{"compound": "nickel chlorostannate (NiSnCl6)", "space_group": "#148", "method": "WC", "remark": "doubtful: it includes the strain energy of another functional's geometry", "formation enthalpy [eV atom⁻¹]": -0.8}
{"compound": "Ca2BO3F", "space_group": "#167", "method": "AM05", "elastic tensor component C11 [GPa]": 80.00, "elastic tensor component C12 [GPa]": 42.89, "elastic tensor component C13 [GPa]": 44.25, "elastic tensor component C33 [GPa]": 77.57, "elastic tensor component C44 [GPa]": 0.44}
{"compound": "Pd3TaTeSe7", "space_group": "Pm", "system": "-2.4% uniaxial strain along [001]", "method": "HSE06+D3(BJ)", "V/N [Å³/atom]": 20}
{"compound": "indium bismuth oxide In3BiO7", "space_group": "#63", "method": "r²SCAN", "V/N [Å³/atom]": 13}